CaLa₂Zn (space group P4/mmm); r2SCAN; average DOS within approximately ±0.4 eV of the Fermi level 1.133 states/eV per atom
ScHfZnIn (space group P4mm), Hg substitutional on Zn, 1 in every 8 substituted; r2SCAN; average DOS within approximately ±0.4 eV of the Fermi level 0.707 states/eV per atom
Zr₃TaSe₇Te (space group Cm); HSEsol; average DOS within approximately ±0.4 eV of the Fermi level 0.257 states/eV per atom
Ti₃Co₄Cu (space group R-3m), neutral Cu-on-Ti antisite (8-fold site), calculated in a cell of 32 atoms; PBEsol; average DOS within approximately ±0.4 eV of the Fermi level 0.648 states/eV per atom
MgNi₃ (space group P-4m2), neutral Ni vacancy (12-fold site), calculated in a cell of 24 atoms; HSE06; average DOS within approximately ±0.4 eV of the Fermi level 0.634 states/eV per atom
YAu2Al4Si (space group P4/nmm), In substituting for Au (5-fold site), 1 in 8; vdW-DF-cx; average DOS within approximately ±0.4 eV of the Fermi level 0.253 states/eV per atom
Hf₂NiCu₃Al₂ (space group P3m1); r2SCAN; average DOS within approximately ±0.4 eV of the Fermi level 0.396 states/eV per atom
SrMg₂Cu₂Sn₂ (space group R-3m); PBEsol; average DOS within approximately ±0.4 eV of the Fermi level 0.240 states/eV per atom
ordered In₀.₇₅Al₀.₂₅Sb (space group P-1); WC; average DOS within approximately ±0.4 eV of the Fermi level 0.569 states/eV per atom
Au₄Ag (space group C2/m); PBEsol; average DOS within approximately ±0.4 eV of the Fermi level 0.272 states/eV per atom
double perovskite Ba₂YMoO₆, W substitutional on Mo, 1 in every 4 substituted; PBEsol; average DOS within approximately ±0.4 eV of the Fermi level 0.344 states/eV per atom
Pt3AuAs8 (space group R-3), neutral As vacancy (next to 1 As, 1 Au and 2 Pt), 24-atom cell; MN15-L; average DOS within approximately ±0.4 eV of the Fermi level 0.255 states/eV per atom
YMnAlS₄ (space group Imma), neutral Al vacancy, calculated in a cell of 28 atoms; r2SCAN (remark: not the ground state); average DOS within approximately ±0.4 eV of the Fermi level 0.196 states/eV per atom; spin polarization near the Fermi level 99.65 %; total magnetic moment per cell 17 μB; largest local spin magnetic moment μ_spin 4.004 μB
Sc₂Rh₅B₂Si (space group P4/mbm), N substitutional on B, 1 in every 8 substituted; r2SCAN; average DOS within approximately ±0.4 eV of the Fermi level 0.303 states/eV per atom
Hf2Zr4CN5 (space group Pmmm), neutral C-on-N antisite (site 2 of 3), 48-atom cell; rev-vdW-DF2; average DOS within approximately ±0.4 eV of the Fermi level 0.298 states/eV per atom
MgYSc4Se8 (space group R3m), Cl substituting for Se (next to 1 Mg and 3 Sc), 1 in 16; HSE06; average DOS within approximately ±0.4 eV of the Fermi level 0.313 states/eV per atom
TaFe₄In (space group F-43m), neutral N interstitial, calculated in a cell of 24 atoms; rMS-RPBEl; average DOS within approximately ±0.4 eV of the Fermi level 0.644 states/eV per atom; spin polarization near the Fermi level -14.05 %; total magnetic moment per cell 25.54 μB; largest local spin magnetic moment μ_spin 2.049 μB
ZrPdAs (space group P31m), Al substitutional on As (next to 3 Pd and 6 Zr), 1 in every 9 substituted; revTPSS (remark: doubtful: the average over energy may be far from the value at the Fermi level itself, and can even change the other way); average DOS within approximately ±0.4 eV of the Fermi level 0.572 states/eV per atom
NbRu₂NiAl₂ (space group Amm2); HSE06; average DOS within approximately ±0.4 eV of the Fermi level 0.415 states/eV per atom
Au₃In₄Sb₂ (space group P3m1), Ni substitutional on Au (next to 7 In and 1 Sb), 1 in every 12 substituted; PBEsol; average DOS within approximately ±0.4 eV of the Fermi level 0.361 states/eV per atom
SrLa₂Cu₄Ag₂ (space group Amm2); PBEsol; average DOS within approximately ±0.4 eV of the Fermi level 0.610 states/eV per atom; mixing enthalpy with respect to P6/mmm SrLa₂Cu₆ and P6/mmm SrLa₂Ag₆ 15.03 meV per atom
Ti₅Ge₃O (space group P6₃/mcm), neutral O vacancy, calculated in a cell of 36 atoms; LDA; average DOS within approximately ±0.4 eV of the Fermi level 0.613 states/eV per atom
MnFeRh₄Al₂ (space group P4/mmm), neutral Rh vacancy, calculated in a cell of 32 atoms; TM; average DOS within approximately ±0.4 eV of the Fermi level 0.384 states/eV per atom; spin polarization near the Fermi level 43.40 %; total magnetic moment per cell 33.1 μB; largest local spin magnetic moment μ_spin 3.635 μB
SrCu (space group P6₃/mmc), Pt substitutional on Cu (site 2 of 2), 1 in every 16 substituted; r2SCAN; average DOS within approximately ±0.4 eV of the Fermi level 0.547 states/eV per atom